First-principles data

At the DFT-r2SCAN level, tetragonal GaAu₄ in I4̄2m (remark: doubtful) shows a lattice constant c of 5.506 Å.
At the PBEsol+DMFT level, rhombohedral MoAl₆O₁₂ in R3̄ shows a largest lasting moment of a d shell in the paramagnet of 0.060 μB and a largest instantaneous moment of a d shell of 1.543 μB.
At the PET-OMat-S (machine-learned potential) level, trigonal RuZrSb in P31m (remark: without LO-TO splitting) shows a highest zone-center phonon frequency of 235 cm-1.
According to RS-DDH+SOC, monoclinic Pb₂Li₄S₅O in Cm (on the lattice of Li4Ge2S5O) has a calculated smallest direct gap of 1.562 eV.
At the DFT-r2SCAN level, trigonal ULi₄K₂O₆ in P3̄m1 (remark: doubtful) shows a hole mass (harmonic mean over directions) of 2.316 m_e.
According to DD-r²SCANH, monoclinic C₂H₁₂Ga₂N₂ in P2₁/c has a calculated smallest direct gap of 7.866 eV.
According to vdW-DF-C09, Co5Si in P-62m has a net magnetic moment of 1.0 μB/atom.
At the rSCAN level, tetragonal TiSnSe₄ in P4̄2c shows a density of states within about 0.4 eV of the Fermi level of 0.171 states/eV per atom.
At the SCAN level, tetragonal BiLa in P4/mmm (on the lattice of LaSb) (remark: doubtful) shows a mean Fermi velocity of 4.038 10⁵ m/s.
According to PET-OMat-S (machine-learned potential), triclinic Ni₄Pt₃PdFe₆ in P1 has a volume of 13 Å³/atom.
According to MACE-MPA-0 (machine-learned potential), tetragonal NiAg₉Ta₂ in I4/mmm (I4/mmm order with 56% unlike pairs) has an energy relative to the P4/mmm order of -124.3 meV/atom.
According to SevenNet-0 (machine-learned potential), orthorhombic Na₆Cs₃SbAs₂O₁₂ in I222 has a formation energy of -1.7 eV/atom.
According to rVV10, C7H4Br2O in P21 has a shear modulus (Hill average) of 4.56 GPa, a Young's modulus (Hill average) of 12.45 GPa and a Poisson's ratio (Hill average) of 0.366.
At the HSE06+D3 level, rhombohedral Bi₄Se₃Te₃ in R3m (+2.4% uniaxial strain along [11-20]) shows a lattice constant a of 4.254 Å, a lattice constant c of 60.10 Å, a density of 7.590 g/cm³, a mean distance to the nearest neighbour of 2.997 Å, a shortest distance from Bi to its first shell of neighbours of 2.855 Å and a longest distance from Bi to its first shell of neighbours of 3.104 Å.
At the DFT-PBEsol level, Li2Ga2Se3Te in C2 shows a mean electron effective mass of 0.23 m_e.
At the MACE-MPA-0 (machine-learned potential) level, rhombohedral AlIr₃B in R3̄m shows a volume of 14 Å³/atom.